Calculated properties

[PBEsol] wurtzite ZnO [P63mc], interstitial Fe, charge +2, 4 unpaired electrons (remark: sensitive to a small gap between the defect's levels): on-site force constant of Fe along the softest direction = 7.5 eV/Å², intermediate principal value of the onsite force-constant tensor Φii of the iron atom = 8.3 eV/Å², on-site IFC of Fe (stiffest axis) = 17.6 eV/Å²